Calculated properties

Task: estimate the DFT-LDA result for NbWMo2Se8 (No. 156) (at 8 GPa).
Answer: calculated band gap E_g 0.00 eV

Task: estimate the MACE-MPA-0 (machine-learned potential) result for VGe3 (Pm-3n) (+1.6% uniaxial strain along [111]).
Answer: cell volume per atom 15.6 A^3/atom

Task: estimate the HSE06 hybrid DFT result for a sheet of MoTe2 (+1% biaxial strain in its plane).
Answer: calculated band gap E_g 1.46 eV

Q: What does PET-MAD-S 1.6 (machine-learned potential) give for TaMoCSi (R3m)?
A: The bulk elastic modulus is 210 GPa.

Task: estimate the vdW-DF-C09 result for SrCaRu2O6 (Imm2).
Answer: D(E) averaged from about 0.2 eV below to about 0.2 eV above E_F 0.587 states/eV per atom, DOS spin polarization near E_F -17.76 % and largest local magnetic moment (spin contribution) 1.170 μB

Q: What does DFT (PBEsol) give for zinc-blende GaN (No. 216) (-2.4% biaxial strain in the (001) plane)?
A: The calculated band gap E_g is 1.79 eV.
Experiment gives unstrained GaN (zincblende, F-43m) a band gap of 3.3 eV (low temperature).

Q: What does SevenNet-l3i5 (machine-learned potential) give for Cd2Zn2S3Se (No. 156)?
A: The cell volume per atom is 24.0 A^3/atom.

Task: estimate the rSCAN result for a two-dimensional (2D) nanosheet of BiInTe3 (remark: doubtful).
Answer: ionization potential (IP) 4.64 eV